DFT results

[DFT-r2SCAN] amorphous InGaZnO4 of low density (5.24 g/cm³), O atom (bonded to 1 Ga and 2 Zn; 3.15 Å from the defect) at interstitial H (charge -1; as a hydroxyl; nearest metals Zn at 2.4 Å, Zn at 2.5 Å, Zn at 2.6 Å, In at 3.1 Å and Ga at 3.3 Å) (remark: such values missed their lab check; a learned potential made the glass; metals trap two of the electrons, and in HSE06 such forms are almost never as stable as charge +1; includes a lasting rearrangement of the glass; the sign means little, as η is near 1): ¹⁷O quadrupolar coupling constant C_Q = 4.11 MHz, asymmetry parameter η of the electric field gradient tensor = 0.96